Simulation summary

r2SCAN+rVV10 gives the (0001) facet of Cd2YbSb2 [P-3m1] (Cd-terminated, with Sb beneath) a surface energy of 0.58 J/m2.